Simulation summary

compound	theory	bulk elastic modulus [GPa]	measured
ReO3-type tungstia	PET-OMAD-S (machine-learned potential)	234	WO3 (P21/c): bulk modulus 27 GPa